Calculated properties

1. bare r-TiO$_2$(110) (r = rutile), top Ti atom (originally bonded to 5 O) carrying 2 dmae (the surface has 2 H on its O atoms; dmae = 2-dimethylaminoethoxide), 1.15 nm² cell: r2SCAN+rVV10 (remark: a state may be metastable; crowded by its periodic images; sensitive to the slab's thickness) Bader partial charge on the titanium atom 2.34 e, total Bader charge of the ligands -1.01 e, outward displacement of the Ti atom 1.12 angstrom, length of the shortest bond between Ti and a surface atom 1.96 angstrom, number of remaining Ti–surface bonds 4
2. InAl$_3$P$_4$ (P$\bar{4}$3m), titanium substitutional on aluminum, an ordered alloy: r2SCAN meta-GGA Bader charge of the Ti atom in charge state +1 1.66 e, Bader charge of the Ti atom in charge state 0 1.53 e, Bader charge of the Ti atom in charge state -1 1.33 e